| compound | system | method | remark | result |
|---|---|---|---|---|
| dimerized Si(100) (2×1) fully covered by OH/H pairs, one per dimer, with the OH groups in line along one side of the row | F atom (bonded to Si of the surface; one of 2 alike) of reacted F2 (split into 2 × F (on Si)), coverage 0.85 per nm² | PBEsol ΔSCF on r²SCAN+rVV10 geometries | not checked against measurements; other products may be lower | BE(F 1s) − BE(F 1s, F bonded to F in F₂ gas) -6.84 eV |
| electron-impact fragmentation of W(OH)₂ gas into the positive ion W(OH)⁺ and the negative ion OH⁻ | - | r²SCAN-D4//ωB97X-D3(BJ) | not checked against measurements; a ground state's spin is unsure | thermodynamic threshold energy at 0 K 10.74 eV |
| [Ni(SO₄)(H₂O)₅] dissolved in water | octahedral, triplet, ligand bound by 1 sulfuryl O; ligand, in any protonation state: sulfate | B3LYP-D4/C-PCM with 12 explicit outer waters | - | mean bond length from Ni to the ligand's sulfuryl O 2.078 Å; mean Ni–O(H2O) bond length 2.100 angstrom; hydrogen-bond number NHB (donor: solute, acceptor: outer waters) 7; number of hydrogen bonds accepted from outer-sphere water molecules 8 |
| amorphous InGaZnO4 of low density (5.24 g/cm³) | Ga atom (bonded to 4 O; 2.99 Å from the defect) at interstitial H (charge -1; as a hydroxyl; nearest metals Zn at 2.5 Å, In at 2.7 Å, Zn at 2.7 Å, Ga at 3.0 Å and Zn at 3.2 Å) | r2SCAN | such values missed their lab check; a learned potential made the glass; metals trap two of the electrons, and in HSE06 such forms are almost never as stable as charge +1; includes a lasting rearrangement of the glass | NQCC C_Q for Ga-71 25.5 MHz; electric-field-gradient (EFG) asymmetry η 0.30 |